Simulation summary

| Crystal | Symmetry | Case | Method | E_surf [J/m2] |
|---|---|---|---|---|
| L12 AuCu3 | Pm-3m | (111) surface, 10.9 Å film | PBE | 1.14 |